DFT results

* tetragonal GaRh2 [I4/mmm]: r2SCAN density of states at the Fermi energy 1.19 per eV per atom
* cubic Ga3RuLa [Pm-3m]: r2SCAN density of states at the Fermi energy 0.49 per eV per atom
* monoclinic Mo4W4V3 [C2/m]: r2SCAN density of states at the Fermi energy 0.44 per eV per atom
* HfZrC2 [R-3m]: r2SCAN density of states at the Fermi energy 0.12 per eV per atom
* trigonal Pd2CuTe6 [P-31m]: r²SCAN+rVV10 density of states at the Fermi energy 0.54 per eV per atom
* YMg2Ga9 [P4/mmm]: r2SCAN density of states at the Fermi energy 0.37 per eV per atom
* monoclinic Ga2Ag4Ca3 [C2/m]: r2SCAN density of states at the Fermi energy 0.44 per eV per atom
* tetragonal Mn4YGe6 [I-42m]: r2SCAN density of states at the Fermi energy 0.30 per eV per atom
* orthorhombic Ir2Y6Ge [Immm]: r2SCAN density of states at the Fermi energy 0.52 per eV per atom
* MgHfRhPd [F-43m]: r2SCAN density of states at the Fermi energy 0.51 per eV per atom
* orthorhombic Cu7Ni5La [Imm2]: r2SCAN density of states at the Fermi energy 0.58 per eV per atom
* orthorhombic Al4ZnZr [Cmmm]: r2SCAN density of states at the Fermi energy 0.41 per eV per atom